We ran LAK on r2SCAN geometries on an O atom (bonded to 1 In and 2 Ga; 3.45 Å from the defect) at an O vacancy (charge 0; the missing O was bonded to 1 In, 1 Ga and 2 Zn; nearest metals Ga at 1.7 Å, In at 1.8 Å, Zn at 2.5 Å, Zn at 2.6 Å and Ga at 3.4 Å) in a-InGaZnO4 model prepared by cooling at 270 K/ps (remark: such values missed their lab check; a learned potential made the glass) and found that its quadrupole coupling C_Q of ¹⁷O is 4.57 MHz.

When an O atom (bonded to 1 In and 2 Zn; to 1 In and 3 Zn without the defect; 3.80 Å from the defect) at interstitial H (charge +1; as a hydroxyl; nearest metals Zn at 2.5 Å, In at 2.5 Å, Zn at 2.8 Å, In at 2.8 Å and Zn at 2.8 Å) in amorphous In-Ga-Zn oxide (In:Ga:Zn = 1:3:6) is calculated with HSE06 on r2SCAN geometries (remark: such values missed their lab check; a learned potential made the glass), the quadrupole coupling C_Q of ¹⁷O is 4.82 MHz.

We ran r²SCAN on an O atom (bonded to 1 Ga and 2 Zn; 3.73 Å from the defect) at an O vacancy holding two H (charge +2; as one H on metal and a hydroxyl; the missing O was bonded to 3 In and 1 Zn; nearest metals Zn at 1.9 Å, In at 2.0 Å, In at 2.3 Å, In at 2.9 Å and Zn at 3.7 Å) in amorphous In-Ga-Zn-O (In:Ga:Zn = 1:1:2) (remark: such values missed their lab check; a learned potential made the glass; the sign means little, as η is near 1) and found that its quadrupole coupling C_Q of ¹⁷O is 4.51 MHz and its field-gradient asymmetry η is 0.90.

When an O atom (bonded to 4 Zn; 3.61 Å from the defect) at interstitial H (charge +1; as a hydroxyl; nearest metals Zn at 2.5 Å, Zn at 2.5 Å, Zn at 2.6 Å, Zn at 2.6 Å and Zn at 2.6 Å) in amorphous InZnO_x (In/Zn = 1/3) is calculated with LAK on r2SCAN geometries (remark: such values missed their lab check; a learned potential made the glass; includes a lasting rearrangement of the glass), the quadrupole coupling C_Q of ¹⁷O is -2.07 MHz.

We ran r²SCAN on an O atom (bonded to 1 Ga and 2 Zn; to 1 In, 1 Ga and 2 Zn without the defect; 3.85 Å from the defect) at an O vacancy holding two H (charge +2; as one H on metal and a hydroxyl; the missing O was bonded to 4 Zn; nearest metals Zn at 2.0 Å, Zn at 2.3 Å, Zn at 2.3 Å, Zn at 2.3 Å and Zn at 3.5 Å) in amorphous In-Ga-Zn-O (In:Ga:Zn = 1:1:4) (remark: such values missed their lab check; a learned potential made the glass) and found that its quadrupole coupling C_Q of ¹⁷O is 2.19 MHz and its field-gradient asymmetry η is 0.43.

We ran r²SCAN on an O atom (bonded to 2 In and 2 Zn; 2.68 Å from the defect) at an O vacancy holding two H (charge +2; as one H on metal and a hydroxyl; the missing O was bonded to 3 In; nearest metals In at 2.0 Å, In at 2.3 Å, In at 2.6 Å, In at 2.9 Å and In at 3.3 Å) in amorphous In-Ga-Zn-O (In:Ga:Zn = 5:1:6) (remark: such values missed their lab check; a learned potential made the glass) and found that its quadrupole coupling C_Q of ¹⁷O is -1.13 MHz and its field-gradient asymmetry η is 0.80.

When an O atom (bonded to 2 In and 2 Zn; 2.51 Å from the defect) at interstitial H (charge +1; as a hydroxyl; nearest metals Ga at 2.4 Å, Zn at 2.5 Å, Zn at 2.6 Å, Zn at 3.1 Å and Ga at 3.2 Å) in amorphous In-Ga-Zn-O (In:Ga:Zn = 5:1:3) is calculated with HSE06 on r2SCAN geometries (remark: such values missed their lab check; a learned potential made the glass; includes a lasting rearrangement of the glass; the sign means little, as η is near 1), the quadrupole coupling C_Q of ¹⁷O is 1.29 MHz.